First-principles data

| Compound | Space group | Case | Method | Remark | Result |
|---|---|---|---|---|---|
| SrSnS2(0 1 0) surface | Cm, monoclinic | 8.8-Å-thick slab | optB86b-vdW | - | calculated bandgap 0.93 eV |
| NbFe2In(1 1 0) surface | Fm-3m, cubic | 4.3-Å-thick slab | PBEsol+DMFT | - | maximum dynamically screened moment of a d shell in the paramagnetic state 1.282 μ_B; largest equal-time local magnetic moment of any d shell 2.151 μ_B; quasiparticle mass enhancement 2.698 |
| KCa2BiO5 | Immm, orthorhombic | - | r²SCAN | - | enthalpy of formation -2.13 eV per atom |
| beta-cristobalite SiO2 | I-42d, tetragonal | Be substituting for Si (Be_Si), 1/16 substitution | HSE | - | substitution energy E_sub 7.18 eV |
| UAu2Sn | R-3m, rhombohedral | Pb substituting for Sn (Pb_Sn), 1/8 substitution | GGA-PBEsol | - | lattice parameter a 4.923 Å; cell length c 12.03 Å; mean dopant-site bond length (CN = 8) 3.048 Å; ΔV/V (per-atom volumes) 0.535 % |
| Sr2OsH6(1 1 0) surface | Fm-3m, cubic | 5.3-Å-thick slab | HSE | - | film thickness t from the outermost nuclear positions 4.731 Å; closest atom–atom distance 1.720 Å |
| Sr2Pd4SnSb3 | P-4m2, tetragonal | neutral O at an interstitial site (O_i), calculated in a cell of 30 atoms | HSE | - | electronic density of states near the Fermi level (within about 0.4 eV) 0.375 states/eV per atom |
| Zn3CdHg2S6 | P1, triclinic | - | GGA-PBEsol | - | electron band mass 0.11 mₑ |
| Mn2ZnO6 | P-31m | neutral Cu interstitial, 27-atom cell, from the pure elements | r²SCAN | doubtful | E_form -2.32 eV |
| CsGaSe2(1 0 0) surface | C2/c, monoclinic | 10.5-Å-thick slab | r²SCAN | - | valence band maximum below the vacuum level 4.96 eV |
| Nb6Ni7 | - | (10-11) slab, around 8 angstroms thick, outermost niobium swapped out for titanium | GGA-PBEsol | - | avg. NN distance rNN 2.482 Å; thickness between the outermost atoms 7.461 Å; first-neighbor distance from a substitutional site to the film's host atoms 2.505 Å |
| AuGa(1 1 0) surface | Pnma, orthorhombic | 7.8-Å-thick slab | r²SCAN | - | avg. NN distance rNN 2.527 Å; film thickness t from the outermost nuclear positions 6.789 Å; closest atom–atom distance 2.448 Å |
| Ba2TiNbO6 | Fm-3m | neutral Nb vacancy, 40-atom cell, from the pure elements | r²SCAN+SOC | - | E_form 6.59 eV |
| Rb2PoBr6 | I4/m, tetragonal | Te substituting for Br (Te_Br) (3-fold site), 1/24 substitution | HSE | - | calculated maximum gap around the Fermi energy 1.518 eV; calculated ε(lowest unoccupied) − ε(highest occupied) 1.518 eV; total spin magnetic moment of the cell 1 μ_B; maximum site-projected spin moment 0.594 μ_B |
| TiHfCN | P4mm, tetragonal | P substituting for C (P_C) (site 1 of 3), 1/12 substitution | HSE | - | electronic density of states near the Fermi level (within about 0.4 eV) 0.236 states/eV per atom |
| η-Mn3N2(1 1 0) surface | I4/mmm, tetragonal | 7.9-Å-thick slab | r²SCAN | not the ground state | avg. NN distance rNN 1.984 Å; film thickness t from the outermost nuclear positions 6.325 Å; closest atom–atom distance 1.948 Å |